At the DFT (PBE) level, TiAl (Pnma) (remark: doubtful: it includes the strain energy of another functional's geometry) shows a ΔHf of -0.38 eV per atom. In the lab, TiAl (P4/mmm) shows a formation enthalpy of -75 kJ/mol, or -0.39 eV/atom. At the DFT (PBEsol) level, InBNP (P3m1) shows a ΔHf of -0.20 eV per atom. According to LAK, Mo₃Al (#71) (remark: doubtful: it includes the strain energy of another functional's geometry) has a ΔHf of -0.11 eV per atom. At the DFT (r2SCAN) level, Ta2MoN3 (P-6m2) shows a ΔHf of -0.99 eV per atom. At the DFT (r2SCAN) level, AlB₂N₂P (#119) shows a ΔHf of -0.73 eV per atom. According to DFT (PBEsol), Ga3As2Sb (I-4m2) has a ΔHf of -0.22 eV per atom. At the DFT (PBE) level, wurtzite indium antimonide (#186) (wurtzite starting geometry) shows a ΔHf of -0.12 eV per atom. In experiments on InSb (zincblende, F-43m), the formation enthalpy is -30.5 kJ/mol (300 K). According to PET-OMat-S (machine-learned potential), MoWSi4 (Cmmm) has a ΔHf of -0.41 eV per atom. According to r²SCAN+rVV10, In₂GaAsSb₂ (#119) (remark: doubtful: it includes the strain energy of another functional's geometry) has a ΔHf of -0.23 eV per atom. At the WC level, GaAl₃Sb₂As₂ (#115) shows a ΔHf of -0.27 eV per atom. According to PET-OMAD-S (machine-learned potential), TaTiC₂ (#166) has a ΔHf of -0.88 eV per atom. At the DFT (PBEsol) level, TiIr₃ (#139) shows a ΔHf of -0.60 eV per atom. According to DFT-LDA, calcium cyanamide (#166) has a ΔHf of -1.18 eV per atom. Experimentally, CaCN2 (R-3m) has a formation enthalpy of -350.6 kJ/mol (F5_1, 298 K). At the DFT (PBEsol) level, LiAlGe (#129) shows a ΔHf of -0.24 eV per atom. According to DFT (PBEsol), Zr₂NbB₆ (#166) has a ΔHf of -0.99 eV per atom. At the revPBE level, Zr₂TaWN₂ (#99) shows a ΔHf of -0.36 eV per atom. At the DFT (PBEsol) level, HfGeN₂ (#187) shows a ΔHf of -0.47 eV per atom. At the PET-OMAD-S (machine-learned potential) level, HfAl₃B₈ (#191) shows a ΔHf of -0.25 eV per atom. At the DFT (PBE) level, TiMoN (I-4m2) (remark: doubtful: it includes the strain energy of another functional's geometry) shows a ΔHf of -0.93 eV per atom. At the PET-OMat-S (machine-learned potential) level, Hf₃TiN₄ (#221) shows a ΔHf of -1.79 eV per atom. At the DFT (PBE) level, B₂AlP₂As (#156) shows a ΔHf of -0.08 eV per atom. According to DFT (PBEsol), ruthenium diselenide (#136) has a ΔHf of -0.16 eV per atom. When RuSe2 (Pa-3) is measured, the formation enthalpy is -0.558 eV/atom (298 K). According to DFT (PBEsol), Li4Zn4P3N (P-43m) has a ΔHf of -0.44 eV per atom. According to PET-OMAD-S (machine-learned potential), LaRh₂Si₂ (#139) has a ΔHf of -1.11 eV per atom. According to DFT (PBE), antifluorite Rb2Te (Fm-3m) has a ΔHf of -1.01 eV per atom. At the optB88-vdW level, B2 CaHg shows a ΔHf of -0.60 eV per atom. In the lab, it shows a formation enthalpy of -114 kJ/mol (298 K, Knudsen effusion mass spectrometry). At the PET-OMat-S (machine-learned potential) level, Ti₃Sb (#194) shows a ΔHf of -0.35 eV per atom. According to DFT (PBE), pyrite-type RuS2 (Pa-3) has a ΔHf of -0.57 eV per atom. Experimentally, it has a formation enthalpy of -49.2 kcal/mol, or -0.711 eV/atom (298 K). According to DFT (PBE), Hf2TaC2N (P3m1) has a ΔHf of -1.11 eV per atom. At the DFT (PBEsol) level, Mg₂ZnO₃ (#164) shows a ΔHf of -2.35 eV per atom. At the PET-OMAD-S (machine-learned potential) level, LaCdGe (#186) shows a ΔHf of -0.55 eV per atom. According to DFT (PBE), VWN₂ (#44) has a ΔHf of -0.74 eV per atom.